{"compound": "bare Ru(0001) versus α-cristobalite SiO2(101) with 4.9 single silanols per nm²", "system": "initial uptake of bis(cyclopentadienyl)ruthenium with no inhibitor, p_precursor = 10 Pa", "method": "transition-state theory on optB88-vdW//r²SCAN+rVV10 (no better than guessing on published processes)", "remark": "r2SCAN+rVV10 missed its lab check on sticking probabilities; first steps on ideal surfaces, not a film's selectivity; this approach missed its lab check on selectivity; uptake on Ru(0001) may be too high", "log10 relative uptake rate of Ru(0001) with respect to the hydroxylated cristobalite surface at 250 °C": 17.0, "log10 relative uptake rate of Ru(0001) with respect to the hydroxylated cristobalite surface at 350 °C": 14.1}